First-principles data

When the random-alloy phase of LaTi$_x$Sc$_{1-x}$O$_3$ (x = 0.125) (Pnma, orthorhombic) is calculated with r2SCAN+U, the alloy mixing energy E$_{mix}$ is 1.4 meV atom⁻¹, the interaction parameter Ω is 0.063 eV per shared site, the calculated density is 5.83 g/cm³ and the relative volume deviation from Vegard's law is 0.0 %.